{"formula": "BaSrMg", "sg": "F4̄3m", "xc": "AM05", "density of states within about 0.2 eV of the Fermi energy [states/eV per atom]": 1.638, "Fermi-surface average of vF [10⁵ m/s]": 2.606}
{"formula": "CrRh₄", "sg": "I4/m", "case": "-0.5% uniaxial strain along [100]", "xc": "r²SCAN", "density of states within about 0.2 eV of the Fermi energy [states/eV per atom]": 0.946, "spin polarization near the Fermi level [%]": 24.88, "maximum site-projected spin moment [μB]": 2.840, "E(ε) − E(0) [meV per atom]": 0.310, "applied uniaxial stress (σ > 0 for tension) [GPa]": -1.462}
{"formula": "Mg₃RhGa₂", "sg": "Immm", "xc": "MS-PBEl", "density of states within about 0.2 eV of the Fermi energy [states/eV per atom]": 0.467}
{"formula": "A15 V₃Au", "xc": "AM05", "density of states within about 0.2 eV of the Fermi energy [states/eV per atom]": 1.784}
{"formula": "In₂SnBi₂", "sg": "C2/m", "case": "+1% biaxial strain in the (100) plane", "xc": "GGA-PBEsol", "remark": "doubtful", "density of states within about 0.2 eV of the Fermi energy [states/eV per atom]": 0.462, "E(ε) − E(0) [meV per atom]": 1.142}
{"formula": "Y₂ZnAl₆", "sg": "C2/m", "xc": "r2SCAN+SOC", "density of states within about 0.2 eV of the Fermi energy [states/eV per atom]": 0.269}
{"formula": "LaPtCu₄", "sg": "F4̄3m", "xc": "r²SCAN", "density of states within about 0.2 eV of the Fermi energy [states/eV per atom]": 0.531, "Drude plasma energy ħω_p averaged over directions [eV]": 4.197, "orientationally averaged ρλ figure of merit [10⁻¹⁶ Ω m²]": 12.61}
{"formula": "PdNi₂InSb", "sg": "P3m1", "case": "at 2.5 GPa", "xc": "GGA-PBEsol", "density of states within about 0.2 eV of the Fermi energy [states/eV per atom]": 0.520}